Calculated properties

| formula | method | Ni-Cl distance in the transition state (breaking bond) [Å] | Cl-Al distance in the transition state (forming bond) [Å] | magnitude of the transition state's imaginary frequency (rigid slab) [cm-1] | net Bader charge on the adsorbate in the transition state [e] | zero-point correction to the forward barrier [eV] |
|---|---|---|---|---|---|---|
| the reaction NiCl2* + Al* → AlCl* + NiCl* on Al/Ni-terminated NiAl(110) | rev-vdW-DF2 | 2.19 | 3.24 | 75 | -0.68 | -0.01 |